Calculated properties

formula; theory; remark; result
face-centered cubic Au (111) on tetragonal CuAlSe2 (101), lattice match 3; r2SCAN+rVV10; -; "shortest nearest-neighbour distance across the interface 2.50 Å; interfacial dipole 0.422 eV"
Pnma SrZnO2(100) on I-42d SiO2(110); r2SCAN+rVV10 with HSE06 band edges; -; "valence band step from SiO2 to SrZnO2 4.24 eV; conduction band step from SiO2 to SrZnO2 0.270 eV"
junction between Si0.09375Ge0.90625 and ZnS0.5Se0.3125Te0.1875, pseudomorphic on Ge(110); HSE06 + spin-orbit coupling; -; "valence band step from ZnS0.5Se0.3125Te0.1875 to Si0.09375Ge0.90625 1.37 eV; theoretical E_g(Si0.09375Ge0.90625) 0.749 eV; theoretical E_g(ZnS0.5Se0.3125Te0.1875) 2.19 eV"
body-centered cubic Li (100) on tetragonal Nb5Te4 (110), lattice match 3; r2SCAN+rVV10; -; "work of interfacial separation 0.983 J m-2; shortest nearest-neighbour distance across the interface 2.61 Å; contact potential -1.00 eV"
orthorhombic Ti3B4 (001) on cubic AlP (110); r2SCAN+rVV10; this method failed a lab check: work of separation; work of interfacial separation 2.22 J m-2
1L-SnSe/1L-HfNCl; HSE06 with r2SCAN's spin-orbit shift; -; "theoretical E_g(HfNCl) 3.37 eV; theoretical E_g(SnSe) 1.51 eV"
double perovskite Ca3WO6 (010)/cubic ErNiSb (110); r2SCAN+rVV10 with HSE06 band edges; 4f levels left out; "valence band step from ErNiSb to Ca3WO6 -4.07 eV; conduction band step from ErNiSb to Ca3WO6 0.149 eV"
In0.5Ga0.5P/In0.0625Ga0.9375As on In0.25Al0.75As(001); HSE06 + spin-orbit coupling; -; "conduction band step from In0.5Ga0.5P to In0.0625Ga0.9375As -0.310 eV; valence band step from In0.0625Ga0.9375As to In0.5Ga0.5P -0.423 eV; theoretical E_g(In0.5Ga0.5P) 1.68 eV; theoretical E_g(In0.0625Ga0.9375As) 0.945 eV"
orthorhombic ScAlN2 (110) [wurtzite (10-10)] on rhombohedral AlF3 (10-14); r2SCAN+rVV10; -; "work of interfacial separation 2.46 J m-2; shortest nearest-neighbour distance across the interface 1.77 Å; interfacial dipole -5.05 eV"
junction between GaAs and In0.3125Al0.6875As0.9375P0.0625, pseudomorphic on GaAs(001); HSE06 + spin-orbit coupling; -; "conduction band step from GaAs to In0.3125Al0.6875As0.9375P0.0625 0.199 eV; valence band step from In0.3125Al0.6875As0.9375P0.0625 to GaAs 0.269 eV; theoretical E_g(GaAs) 1.30 eV; theoretical E_g(In0.3125Al0.6875As0.9375P0.0625) 1.77 eV"
orthorhombic Sb2S3 (100) on cubic GaAs (110); r2SCAN+rVV10; -; "work of interfacial separation 0.316 J m-2; shortest nearest-neighbour distance across the interface 2.50 Å; interfacial dipole -0.718 eV"
rhombohedral Bi4Se3 (0001)/trigonal SiO2 (10-10); r2SCAN+rVV10 with HSE06 band edges; this method failed a lab check: a barrier's change between two metals on one substrate; "E_c − E_F at the interface 3.33 eV; E_F − E_v at the interface 4.54 eV"